Computed values

formula & symmetry & theory & remark & result & experimental value \\
\hline
Pb2AlNbO6 & Fm-3m & OFR2 & - & hole mass (harmonic mean over directions) 0.439 m_e & - \\
trigonal LiYTe2 & P3m1, No. 156 & DFT (PBEsol) & - & hole mass (harmonic mean over directions) 0.329 m_e; shear modulus (Hill average) 7.81 GPa; Young's modulus (Hill average) 21.61 GPa; elastic constant C11 61.20 GPa; elastic constant C12 19.83 GPa & - \\
NaAlI4 & I-4 & SG4 & doubtful: it relaxed to a cell whose proportions differ from the given one's by over 8% & hole mass (harmonic mean over directions) 3.327 m_e & - \\
cubic Cs2SrHgCl6 & Fm-3m, No. 225 & DFT (PBEsol) & doubtful: two programs disagree under PBEsol & hole mass (harmonic mean over directions) 0.849 m_e & - \\
monoclinic BiGaO3 & Cm, No. 8 & MGGAC & - & hole mass (harmonic mean over directions) 0.994 m_e & - \\
trigonal TlMgScCl6 & P312, No. 149 & DFT (PBEsol) & - & hole mass (harmonic mean over directions) 0.736 m_e; shear modulus (Hill average) 8.52 GPa; Young's modulus (Hill average) 22.46 GPa; elastic constant C11 43.13 GPa; elastic constant C12 20.25 GPa & - \\
tetragonal KBa2PO & P4/mmm, No. 123 & r2SCAN meta-GGA & - & hole mass (harmonic mean over directions) 0.245 m_e & - \\
monoclinic RbKPdBr2Cl2 & P2/m, No. 10 & vdW-DF2 & doubtful & hole mass (harmonic mean over directions) 2.969 m_e & - \\
tetragonal In2Al3PAs4 & I-4m2, No. 119 & r2SCAN meta-GGA & - & hole mass (harmonic mean over directions) 0.218 m_e & - \\
rhombohedral Gd3Sc3TeO12 & R3, No. 146 & PBEsol+SOC & doubtful & hole mass (harmonic mean over directions) 2.636 m_e & - \\
orthorhombic As2S5 & Fdd2, No. 43 & DFT (PBEsol) & - & hole mass (harmonic mean over directions) 0.798 m_e; shear modulus (Hill average) 6.18 GPa; Young's modulus (Hill average) 14.81 GPa; Poisson's ratio (Hill average) 0.198; longitudinal speed of sound in a polycrystal 2.464 km/s & As2S5 (amorphous): longitudinal speed of sound = 2.22 km/s \\
orthorhombic Na4Au2PSb & Amm2, No. 38 & r2SCAN meta-GGA & - & hole mass (harmonic mean over directions) 0.408 m_e & - \\
tetragonal BeCd2HgTe4 & I-42m, No. 121 & r2SCAN meta-GGA & - & hole mass (harmonic mean over directions) 0.217 m_e; highest zone-centre vibration of the computed cell 413.9 cm⁻¹; energy of mixing from BeCd3Te4 and BeHg3Te4 in the I-42m structure 0.560 meV/atom & - \\
tetragonal CsMgSb & P4/nmm, No. 129 & DFT-LDA & - & hole mass (harmonic mean over directions) 0.476 m_e; shear modulus (Hill average) 14.14 GPa; Young's modulus (Hill average) 35.61 GPa; elastic constant C11 54.29 GPa; elastic constant C12 8.53 GPa & - \\
tetragonal In2GaAlS4 & I-4, No. 82 & DFT (PBEsol) & - & hole mass (harmonic mean over directions) 0.477 m_e & - \\
monoclinic Mg2Zn4S2TeSe3 & C2, No. 5 & r2SCAN meta-GGA & - & hole mass (harmonic mean over directions) 0.421 m_e; highest zone-centre vibration of the computed cell 339.9 cm⁻¹; energy of mixing from MgZn2SSe2 and MgZn2STe2 in the Imm2 structure 0.170 meV/atom & - \\